Calculated properties

compound & space group & functional & formation energy from the elements [eV/atom] & experimental value \\
\hline
TiIr & Cmmm & RPA@r2SCAN & -0.9 & - \\
NaB2NbO6 & R-3 & r2SCAN+D3(BJ)-ATM & -2.7 & - \\
CoGa₂Se₄ & I4̄2m & hybrid DFT (HSE06) & -0.7 & - \\
CCa₂ & Fm3̄m & PBEsol+SOC & 0.3 & - \\
AlH₃ & Immm & optB88-vdW & -0.1 & AlH3 (α, R-3c): formation enthalpy = -11.42 kJ/mol (298 K) \\
NbPt₄ & I4/m & DFT (PBEsol) & -0.5 & - \\
Cr₄HfNb & F4̄3m & RPA@r2SCAN & -0.1 & - \\
AgGaPd₂ & P4/mmm & DFT (r2SCAN) & -0.5 & - \\
ordered CsLiCdTe₁.₅Se₀.₅ & C2 & r2SCAN-L & -1.1 & - \\
ordered Mg₀.₅Zn₀.₅GeAs₂ & I4̄ & PET-OMat-S (machine-learned potential) & -0.2 & - \\
CuLa₂ & R3̄m & PET-OMat-S (machine-learned potential) & 0.1 & - \\
ordered PbHg₂S₀.₅Te₂.₅ & P3m1 & DFT (PBEsol) & -0.1 & - \\